Within PBEsol+D3(BJ), the (100) surface of CdZn2S2Se (I-4m2) (9.9 Å film) (remark: doubtful: it includes the strain energy of another functional's geometry) is found to have a surface energy σ of 0.7 J/m^2.
The (110) surface of zinc-blende GaSb (F-43m) (8.6 Å film) was studied in PBE (remark: doubtful: it includes the strain energy of another functional's geometry), where its surface energy σ equals 0.5 J/m^2.
Within PET-MAD-S 1.6 (machine-learned potential), the (010) face of orthorhombic PdGe (7.2 Å film) is found to have a surface energy σ of 1.2 J/m^2.
The (100) surface of Ni2GeSi (P21) (13.6 Å film) was studied in r2SCAN, where its surface energy σ equals 0.6 J/m^2.
Within PBE, the (11-20) face of Nb<sub>3</sub>VN<sub>4</sub> (P-6m2) (5.8 Å film) is found to have a surface energy σ of 2.7 J/m^2.
Within LDA, the (11-20) surface of SnPbSTe (R3m) (4.4 Å film) is found to have a surface energy σ of 0.3 J/m^2.
Within optB88-vdW, the (100) face of ordered Hf<sub>0.5</sub>Zr<sub>0.5</sub>Ge (Pmmn) (7.9 Å film) (remark: doubtful: it includes the strain energy of another functional's geometry) is found to have a surface energy σ of 1.7 J/m^2.
Within r2SCAN, the (001) surface of MnMoO4 (P2/c) (7.1 Å film) (remark: not the ground state; doubtful: it includes the strain energy of another functional's geometry) is found to have a surface energy σ of 1.0 J/m^2.
The (110) surface of RuRhGa2 (Fm-3m) (10.6 Å film) was studied in MACE-MPA-0 (machine-learned potential), where its surface energy σ equals 1.6 J/m^2.
Within PET-OMat-S (machine-learned potential), the (11-20) face of BaHfN<sub>2</sub> (R3m) (9.1 Å film) is found to have a surface energy σ of 0.6 J/m^2.
Within PBE, the (0001) face of Pt<sub>2</sub>Rh (P-3m1) (20.4 Å film) is found to have a surface energy σ of 1.3 J/m^2.
The (001) surface of Ta2NbC3 (Immm) (18.9 Å film) was studied in PBEsol, where its surface energy σ equals 3.7 J/m^2.